The model's only Al atom bonded to two N and two O in the amorphous Al2O3 in a stack of a-Al₂O₃ on a-Si₃N₄ was studied in PBEsol on HSE06 geometries (remark: atoms' shifts narrowly missed their lab check; one small model of the interface; the frozen core made Al's shifts 12% off in test molecules), where its initial-state contribution to the Al 2p binding-energy shift, measured from the mean line inside amorphous Al₂O₃ equals -0.42 eV.